Computed values

| Formula | Space group | Method | Heat of formation [eV atom⁻¹] |
|---|---|---|---|
| Tl2Cu2HfSe4 | C2/m | HSE06 hybrid DFT | -0.79 |